DFT results

| crystal | space group | system | method | hole eff. mass (directional harmonic avg.) [m_0] |
|---|---|---|---|---|
| ScGaN2 | P3m1 | at 3 GPa | LDA | 2.296 |
| YTaN2O | Ima2 | - | HLE17 | 1.736 |